DFT results

F substituting for C next to a Si antisite on the C site in 4H-SiC (4H polytype, charge +3, C1 symmetry, atom: the defect's F, with 2 Si as neighbours) was studied in r2SCAN (remark: the structure may be metastable in r2SCAN), where its ∠(Si–F–Si) equals 116 °.